Calculated properties

- aminated m-HfO2(001) surface with bridging NH2 and bridging OH coverages of 3.8 and 3.8 nm⁻², respectively, surface Hf atom (bonded to 5 O and N, and to Br of the adsorbate; 1.2 Å below the adsorbate-free surface's top heavy atom) beside reacted HBr (split into Br (on Hf) and H (on O)), adsorption density 0.95 nm⁻²: HSE06 ΔSCF on r²SCAN+rVV10 geometries (remark: its lab check passed, but had no case like this; the surface is metastable, as it has a lower form; other products may be lower; less sure for a transition metal in a compound) Hf 4f7/2 binding energy shift relative to the substrate peak -0.22 eV